Crystal; Space group; Theory; Remark; Result
Sn8AgCa2; P4/mmm, No. 123; r²SCAN; -; "shear modulus 10.5 GPa; Young's modulus 29.3 GPa; Poisson ratio 0.40; density 6.46 g/cm³; hydrostatic bulk modulus 50.3 GPa; universal anisotropy index 1.5"
Ni4RbAs3; P4/mmm, No. 123; r²SCAN; -; "mean Bader basin volume (Rb) 25.8 Å³; mean Bader basin volume (Ni) 12.7 Å³; mean Bader basin volume (As) 22.7 Å³"
V4MgS8; P-1, No. 2; r²SCAN; -; "electron density of states mass 5.4 m_e; effective density of conduction states at 300 K 3.1e+20 per cm³; distance to the next conduction band of its spin 0.01 eV; distance to the conduction bottom of the other spin 0.29 eV; hole mass 1.4 m_e; hole density of states mass 0.92 m_e"
Au7Ca3Si4; C2/m, No. 12; r²SCAN; -; "colour CIELAB (L*) 77; colour CIELAB (a*) 0.00; colour CIELAB (b*) -2; colour CIELAB (C*) 2"
NaK2Sb; P63/mmc, No. 194; r2SCAN+rVV10; -; "nearest neighbours (Na–Sb) 3.22 Å; nearest neighbours (K–K) 3.59 Å"
Al3IrCa3Ge2; P-62m, No. 189; r²SCAN; -; "mean Bader charge (Ca) 1.33 e; mean Bader charge (Ir) -3.76 e; mean Bader charge (Al) 1.28 e; mean Bader charge (Ge) -2.04 e"
CeNiP2O8; P-3m1, No. 164; HSE06; -; calculated band gap 2.3 eV
InAu4Y; P4/mmm, No. 123; r²SCAN; -; resistivity times mean free path along worst axis 13.8 ×10⁻¹⁶ Ω m²
WNi8Pt3; Pm; r²SCAN; -; "states at Fermi level with spin-orbit coupling 0.91 per eV per atom; cohesive energy with spin-orbit coupling 5.00 eV/atom"
NiAs-type titanium monosulphide; -; r²SCAN; -; bulk modulus 146 GPa
YCuSnTe3; Cmcm; r2SCAN+rVV10; -; "field gradient Vzz (Sn) -4.77 ×10²¹ V/m²; field gradient's asymmetry (Sn) 0.49"
VTa12; R-3m, No. 166; r²SCAN; -; volume 18 Å³ per atom
Sn3BaGe; Cm, No. 8; r²SCAN; -; resistivity times mean free path along worst axis 42.6 ×10⁻¹⁶ Ω m²
HoCaNaBr6; P-31c, No. 163; HSE06; 4f levels left out; calculated band gap 5.4 eV
MgGa6Al; P4/mmm; r²SCAN; -; bulk modulus 61 GPa
AuCs4I7; C2/m, No. 12; r2SCAN+rVV10; -; "nearest neighbours (Au–I) 2.62 Å; nearest neighbours (I–I) 3.07 Å; nearest neighbours (Cs–I) 3.70 Å"
C4H5IN4O2; P-1; r2SCAN with spin–orbit coupling; -; "valence spin splitting 0.00 meV; valence spin splitting coefficient α 0.00 eV Å; conduction spin splitting 0.00 meV; conduction spin splitting coefficient α 0.00 eV Å"
Sc6Ge2SiTe3; C2/m, No. 12; r²SCAN; -; "states at the Fermi level per eV per atom of its element (Sc 3d) 0.19; states at the Fermi level per eV per atom of its element (Ge 4s) 0.00; states at the Fermi level per eV per atom of its element (Ge 4p) 0.11; states at the Fermi level per eV per atom of its element (Si 3p) 0.10; states at the Fermi level per eV per atom of its element (Te 5s) 0.001; states at the Fermi level per eV per atom of its element (Te 5p) 0.069"
KMn(HSO4)(SO4)·2H2O; P1, No. 1; r2SCAN+U; -; calculated band gap 4.7 eV
La6SbAs3S2; C2/m, No. 12; r2SCAN+rVV10; -; "nearest neighbours (La–As) 3.00 Å; nearest neighbours (La–S) 3.01 Å; nearest neighbours (La–Sb) 3.14 Å"
GaIn2YS6; C2/c, No. 15; r2SCAN+rVV10; -; "gap slope with pressure -67.7 meV/GPa; calculated gap slope with log volume 2.71 eV; calculated least direct gap slope with log volume -1.76 eV; hydrostatic bulk modulus 40.0 GPa"
Pd2Ti3Si3; Cmcm, No. 63; r²SCAN; -; "mean Bader basin volume (Ti) 11.1 Å³; mean Bader basin volume (Pd) 19.0 Å³; mean Bader basin volume (Si) 16.2 Å³"
Pd3InBi2; Cmcm; r²SCAN; -; formation energy -0.4 eV per atom
AlGa3Zn2; P21/m, No. 11; r²SCAN; -; "electrons per atom (filled shells, Al 3p) 2.2; band centre from the Fermi level (filled shells, Al 3p) -4.52 eV"
C24H22O4; P-1; r2SCAN+rVV10; -; "elastic constant (C44) 15.5 GPa; elastic constant (C55) 10.3 GPa; elastic constant (C66) 6.0 GPa; elastic constant (C14) -0.5 GPa; elastic constant (C15) -0.3 GPa; elastic constant (C16) 1.1 GPa"
Cu2HfTeSe2; C2/m; r²SCAN; -; "mean Bader charge (Cu) 0.26 e; mean Bader charge (Hf) 1.91 e; mean Bader charge (Te) -0.75 e; mean Bader charge (Se) -0.83 e"
Y2MgNi2; Cmmm; r²SCAN; -; bulk modulus 66 GPa
ZnPtSr3; P21/m, No. 11; r²SCAN; -; "mean Bader charge (Sr) 1.14 e; mean Bader charge (Pt) -2.19 e; mean Bader charge (Zn) -1.24 e"
LiHAt; C2/m, No. 12; r2SCAN+rVV10; -; "hole density of states mass 5.4 m_e; effective density of valence states at 300 K 3.1e+20 per cm³; distance to the next valence band 0.00 eV"
Ag4MgSb; C2/m, No. 12; r²SCAN; -; "unscreened plasma energy of free electrons 5.19 eV; least unscreened plasma energy over polarisations 4.15 eV; lowest plasmon 9.10 eV; plasmonic quality −ε1/ε2 at 633 nm 0.80; sunlight absorbed by an opaque piece 28 %; daylight through a 10 nm film 22 %"
C7H6CuIN4; C2, No. 5; r2SCAN+rVV10; -; "electron density of states mass 14 m_e; effective density of conduction states at 300 K 1.2e+21 per cm³; distance to the next conduction band 0.01 eV; hole mass 10 m_e; hole density of states mass 8.2 m_e; effective density of valence states at 300 K 5.9e+20 per cm³"
SrBiMnFeO6; R3; r2SCAN+U; -; magnetic moment 0.8 μB per atom